[optB86b-vdW] InPt2Sc, (110) thin film, about 7 Å thick, with Cd for the outermost In: density of states within about 0.2 eV of the Fermi level = 0.367 states/eV per atom
[HSE06] PdRhAs, (10-10) thin film, about 11 Å thick (on the ordered crystal's own axes): density of states within about 0.2 eV of the Fermi level = 0.249 states/eV per atom
[HSE06] Ti5Ni7 (space group P-3m1), (10-10) surface, 4.1 Å film: density of states within about 0.2 eV of the Fermi level = 0.655 states/eV per atom
[LDA] MoWTaSe6 (space group Cm, no. 8), two-dimensional crystal, 1 layer: density of states within about 0.2 eV of the Fermi level = 0.486 states/eV per atom
[LDA] NiGe4 (space group P4/nbm, no. 125), (001) surface, 10.4 Å film: density of states within about 0.2 eV of the Fermi level = 0.370 states/eV per atom
[r²SCAN] Au2Ba8P (space group C2/m, no. 12), (110) surface, 15.9 Å film: density of states within about 0.2 eV of the Fermi level = 1.030 states/eV per atom
[PBEsol] AlGa2Ca4 (space group R-3m, no. 166): density of states within about 0.2 eV of the Fermi level = 0.563 states/eV per atom
[HSE06] Ta3Cr, (110) film, about 9 Å thick: density of states within about 0.2 eV of the Fermi level = 0.654 states/eV per atom
[LDA] Al2Rh (space group P-62m, no. 189): density of states within about 0.2 eV of the Fermi level = 0.293 states/eV per atom
[r2SCAN+SOC] Ga4PdSc5 (space group P4/mmm, no. 123), (110) surface, 9.4 Å film: density of states within about 0.2 eV of the Fermi level = 0.743 states/eV per atom
[r²SCAN] CaFeC, (100) film, about 12 Å thick (on the ordered crystal's own axes): density of states within about 0.2 eV of the Fermi level = 0.515 states/eV per atom
[r²SCAN] GdCuGa3 (space group I4mm): density of states within about 0.2 eV of the Fermi level = 0.233 states/eV per atom, spin polarisation near the Fermi level = -12.79 %, largest spin moment on one atom = 6.835 μB
[PBEsol] Pd2Sr3Ge4 (space group C2/m, no. 12), (001) surface, 17.5 Å film: density of states within about 0.2 eV of the Fermi level = 0.446 states/eV per atom
[PBEsol] Rb3As2 (space group C2/c, no. 15), (110) surface, 6.3 Å film: density of states within about 0.2 eV of the Fermi level = 0.529 states/eV per atom
[PBEsol] Pt6Y2Si (space group C2/m, no. 12), (100) surface, 9.3 Å film: density of states within about 0.2 eV of the Fermi level = 0.512 states/eV per atom
[HSE06] Al3Pt2La2Mg (space group Cm, no. 8), (010) surface, 8.7 Å film: density of states within about 0.2 eV of the Fermi level = 0.479 states/eV per atom
[LDA] CuRh5 (space group P4/mmm, no. 123), (110) surface, 7.6 Å film: density of states within about 0.2 eV of the Fermi level = 1.799 states/eV per atom
[HSE06] AuSb (space group Fm-3m, no. 225), (110) surface, 8.0 Å film (remark: doubtful): density of states within about 0.2 eV of the Fermi level = 0.410 states/eV per atom
[HSE06] Pt5W (space group R32, no. 155), (10-10) surface, 6.9 Å film: density of states within about 0.2 eV of the Fermi level = 0.586 states/eV per atom
[r2SCAN+SOC] HfV2P (space group Cmcm), (100) surface, 6.7 Å film: density of states within about 0.2 eV of the Fermi level = 0.881 states/eV per atom
[TM] Sr2TcO4, (001) film, about 13 Å thick: density of states within about 0.2 eV of the Fermi level = 0.338 states/eV per atom
[LDA] PtCuSb (space group Cmce, no. 64), (001) surface, 6.4 Å film: density of states within about 0.2 eV of the Fermi level = 0.461 states/eV per atom
[EV93] Nb5Sn (space group Cmmm), (100) surface, 6.9 Å film: density of states within about 0.2 eV of the Fermi level = 1.093 states/eV per atom
[PBEsol] CoIr3Ru3 (space group R3m, no. 160), (11-20) surface, 6.7 Å film: density of states within about 0.2 eV of the Fermi level = 1.336 states/eV per atom, spin polarisation near the Fermi level = -6.39 %, largest spin moment on one atom = 1.789 μB